crystal; symmetry; system; functional; result
LaCu2P2; #139; -; MS-B86bl; density of states within about 0.2 eV of the Fermi level 0.318 states/eV per atom
WMo8; #139; +3.6% (100) biaxial strain, out-of-plane dimension fixed; r2SCAN; "density of states within about 0.2 eV of the Fermi level 0.566 states/eV per atom; energy relative to the unstrained cell 77.50 meV/atom; mean in-plane stress, positive in tension 20.26 GPa"